In2AsP (space group P4/mmm), 1 + 1 superlattice by GFN1-xTB (tight binding) => bulk modulus B_0 96 GPa
Mg-Ta-Pt compound MgTaPt2 (space group P4/mmm, No. 123) by r2SCAN => bulk modulus B_0 179 GPa
BiAl2Cs2AsH2 (space group P3m1, No. 156), superlattice period 1 + 1 by PET-MAD-S 1.6 (machine-learned potential) => bulk modulus B_0 29 GPa
wurtzite indium arsenide (space group P6_3mc, No. 186) by r2SCAN => bulk modulus B_0 58 GPa; vs experimental value: InAs (cubic, F-43m): bulk modulus 58 GPa
Co-Ag-Cu compound CoAgCu4 (space group C2/m, No. 12), superlattice period 2 + 2 by EAM (force field) => bulk modulus B_0 126 GPa
magnesium arsenide (MgAs2) (space group I4_122, No. 98) by SG4 => bulk modulus B_0 42 GPa
Sr4RhAu (space group P4/mmm), 1 + 1 superlattice by PET-OMat-S (machine-learned potential) => bulk modulus B_0 28 GPa
BiLi2Sr2SbTe6 (space group P-1, No. 2), superlattice period 2 + 2 by PET-OMAD-S (machine-learned potential) => bulk modulus B_0 31 GPa
SrGeN (space group P4/nmm, No. 129) by MACE-MPA-0 (machine-learned potential) => bulk modulus B_0 55 GPa
Sn3Pb3SeSTe4 (space group Pm), 1 + 1 superlattice by PET-OMat-S (machine-learned potential) => bulk modulus B_0 32 GPa
Y-Mn-Rh compound Y2MnRh2 (space group Immm, No. 71) by PET-OMat-S (machine-learned potential) => bulk modulus B_0 87 GPa
V-Cu-Al-In compound V2Cu2AlIn (space group P4/nmm, No. 129), superlattice period 2 + 2 by PET-OMat-S (machine-learned potential) => bulk modulus B_0 126 GPa
Sc3GeS2 (space group Immm) by SevenNet-0 (machine-learned potential) => bulk modulus B_0 84 GPa
Pt-Al-Ga compound Pt6AlGa (space group Fm-3m, No. 225), superlattice period 1 + 1 by PET-MAD-S 1.6 (machine-learned potential) => bulk modulus B_0 215 GPa
Zn2PbBaSb2F2 (space group P2_1/m, No. 11), superlattice period 2 + 2 by PET-MAD-S 1.6 (machine-learned potential) => bulk modulus B_0 31 GPa
BiCuPtBa2Sb (space group P-6m2, No. 187), superlattice period 1 + 1 by PET-MAD-S 1.6 (machine-learned potential) => bulk modulus B_0 53 GPa
Ni2BC (space group C2/m), 2 + 2 superlattice by PBEsol => bulk modulus B_0 244 GPa
mercury zinc cadmium sulfide (Hg2ZnCdS4) (space group Cm, No. 8), superlattice period 1 + 1 by PET-MAD-S 1.6 (machine-learned potential) => bulk modulus B_0 60 GPa
In2Cu2Au2NiCo (space group P-4m2, No. 115), superlattice period 1 + 1 by MACE-MPA-0 (machine-learned potential) (remark: not the ground state; doubtful: it relaxed to a cell whose proportions differ from the given one's by over 8%) => bulk modulus B_0 130 GPa
HfCo2SiGe (space group P4/mmm, No. 123), superlattice period 2 + 2 by MACE-MPA-0 (machine-learned potential) => bulk modulus B_0 181 GPa
ScFeSiSe (space group C2/m), 2 + 2 superlattice by SevenNet-l3i5 (machine-learned potential) => bulk modulus B_0 93 GPa
V-Mo-Ni compound VMoNi4 (space group Pmmm, No. 47), superlattice period 1 + 1 by r2SCAN => bulk modulus B_0 244 GPa
BaLiAgGa (space group P2/m), 1 + 1 superlattice by SevenNet-l3i5 (machine-learned potential) => bulk modulus B_0 34 GPa
NbS2H (space group R3m, No. 160) by rev-vdW-DF2 => bulk modulus B_0 65 GPa
copper thallium indium selenide (Cu2TlInSe4) (space group I-4, No. 82), superlattice period 1 + 1 by PET-OMat-S (machine-learned potential) => bulk modulus B_0 50 GPa
ZnHg3Se2Te2 (space group P3m1, No. 156) by PBEsol => bulk modulus B_0 48 GPa
strontium cadmium bismuth hydride (SrCdBiH) (space group P4/nmm, No. 129) by PET-OMAD-S (machine-learned potential) => bulk modulus B_0 37 GPa
NbNiPt (space group Pmmm), 1 + 1 superlattice by SevenNet-0 (machine-learned potential) => bulk modulus B_0 206 GPa
Zr-Ti-Mn-Co compound ZrTiMn2Co2 (space group P-4m2, No. 115), superlattice period 2 + 2 by PBEsol => bulk modulus B_0 194 GPa
3R-NbSe2 (space group R3m) by rVV10 => bulk modulus B_0 46 GPa; vs experimental value: NbSe2 (P63/mmc): bulk modulus 41 GPa
Ba4PbP (space group P4/mmm) by PBEsol => bulk modulus B_0 25 GPa
Si2SnGe (space group P-4m2, No. 115), superlattice period 1 + 1 by r2SCAN => bulk modulus B_0 73 GPa